| Formula | Symmetry | Theory | Result |
|---|---|---|---|
| rhombohedral BaPd2Pt | No. 166 | r2SCAN | unscreened Drude plasma energy 1.87 eV; minimum unscreened ħω_p over polarizations 1.81 eV; lowest plasmon energy 21.59 eV; fraction of incident sunlight absorbed by an opaque specimen 45 %; T_lum (film thickness 10 nm) 23 %; spectral width of the hyperbolic regime 0.00 eV |
| orthorhombic Sr3Pt2Au2Ge4 | No. 71 | r2SCAN | spectral width of the hyperbolic regime 0.04 eV; average interband dielectric loss factor ε″ over the 800–2500 nm band 23 |
| trigonal ZnNi2Se3 | No. 164 | r2SCAN | imaginary part of the dielectric constant due to interband transitions at 0.5 eV 57; imaginary part of the dielectric constant due to interband transitions at 0.75 eV 32; imaginary part of the dielectric constant due to interband transitions at 1 eV 22; imaginary part of the dielectric constant due to interband transitions at 1.25 eV 21; imaginary part of the dielectric constant due to interband transitions at 1.5 eV 27; imaginary part of the dielectric constant due to interband transitions at 2 eV 23 |
| monoclinic TaNbNiP | No. 11 | r2SCAN | L* value 76; color coordinate a* 2; b* value 1; CIELAB chroma C* 2 |
| hexagonal Ca3RhIn3Sn2 | No. 189 | r2SCAN | L* value 79; color coordinate a* -2; b* value 8; CIELAB chroma C* 8 |
| V4CuAlC2 | P-6m2 | r2SCAN | V 3d projected DOS at the Fermi level (states/eV per V atom) 1.00; Cu 3d projected DOS at the Fermi level (states/eV per Cu atom) 0.27; Al 3p projected DOS at the Fermi level (states/eV per Al atom) 0.060; C 2p projected DOS at the Fermi level (states/eV per C atom) 0.040 |
| tetragonal Y2Pt4In3Ge | No. 115 | r2SCAN | imaginary part of the dielectric constant due to interband transitions at 3 eV 10; imaginary part of the dielectric constant due to interband transitions at 5 eV 8.0 |
| cubic CsSnBr3 | No. 221 | r2SCAN+rVV10 shifted to the HSE06 gap | direct contribution to the absorption coefficient at 589 nm 14 per μm; maximum theoretical PV efficiency for a 0.5-micrometer-thick absorber (direct absorption only) 21.8 % |